Simulation summary

Ti6In2Al2N3 (R-3m) by r2SCAN -> G 97 GPa, Young's modulus of elasticity 238 GPa
Sr3Ga3Ge2TaO14 (P321) by HSE06 -> theoretical band gap E_g 5.3 eV
InSBr (R3m) by HSE06+D3 -> ε_inf 4.90, frequency of the lowest-lying optic mode at the zone centre 61 cm⁻¹, highest phonon frequency at Γ with the non-analytical term correction 324 cm⁻¹
Ta6B4C5 (C2/m), (001) surface by r2SCAN -> surface formation energy 2.1 J/m^2
Al8Cd8MgNa6P16(011) surface (P1) by r2SCAN (remark: may be polar) -> surface formation energy 0.6 J/m^2
ordered Sn0.5Ge0.5Te0.5S0.5(10-17) surface (R3m) by r2SCAN -> surface formation energy 0.2 J/m^2
In6RuSi2O8 (Fm-3m) by r2SCAN -> ρ 6.43 g cm⁻³, energy above the lowest-energy combination of other phases 155 meV per atom, cohesion energy 4.81 eV atom⁻¹
Nd8PoO3(AsO4)7F (P1) by r2SCAN -> ρ 6.05 g cm⁻³